According to B2GP-PLYP-D3(BJ)//ωB97X-D3(BJ), the gas-phase dissociative ionization e⁻ + TaCl3(NMe2) → TaCl3⁺ + NMe2 + 2 e⁻ (remark: not checked against measurements) has a thermochemical threshold at 0 K of 11.45 eV.